Calculated properties

Q: What does GGA-PBEsol give for ClK<sub>3</sub>O<sub>4</sub>Te (space group P-43m)?
A: The bulk modulus is 24 GPa.

Task: estimate the G0W0+BSE result for SbF3 (space group Ama2) (at 2 GPa).
Answer: binding energy of the lowest direct exciton 1.065 eV and refractive index at 589 nm with excitons 1.822
When SbF3 (Ama2) at ambient pressure is measured, the refractive index is 1.62 (at 589 nm, middle principal value).

Q: What does GGA-PBEsol give for L12 FeNi<sub>3</sub> ([110] axis strained by -3%, remaining dimensions unchanged)?
A: The net moment is 1.17 μB per atom.
Measurements on unstrained FeNi3 (Cu3Au type, Pm-3m) find a saturation moment per atom of 1.2 μB (ordered, approximate).

Task: estimate the GGA-PBEsol result for CuHfNb (space group P4/nmm).
Answer: elastic constant C33 238.4 GPa, elastic constant C44 60.12 GPa, Poisson's ratio (Hill average) 0.327, longitudinal speed of sound in a polycrystal 4.542 km/s, transverse speed of sound in a polycrystal 2.306 km/s and elastic Debye temperature 300.9 K

Task: estimate the EAM (force field) result for TaTiMo3 (space group I4mm).
Answer: lowest optical phonon at the zone centre (negative if imaginary) 111.0 cm⁻¹

Q: What does r²SCAN give for Si<sub>4</sub>TiWZr<sub>2</sub> (space group Pm)?
A: The density of states within about 0.2 eV of the Fermi level is 0.475 states/eV per atom.

Task: estimate the GGA-PBEsol result for N<sub>3</sub>Ta<sub>4</sub>Ti<sub>2</sub> (space group Cm).
Answer: volume 12.7 Å³ per atom

Q: What does r²SCAN give for AlTa (space group I4<sub>1</sub>/amd)?
A: The density of states within about 0.2 eV of the Fermi level is 0.529 states/eV per atom, the mean Fermi velocity is 5.354 10⁵ m/s, the Drude plasma energy (mean over directions) is 5.092 eV, the Drude plasma energy (in the basal plane) is 4.262 eV, the Drude plasma energy (along c) is 6.439 eV and the resistivity times mean free path, ρλ (mean over directions) is 11.25 10⁻¹⁶ Ω m².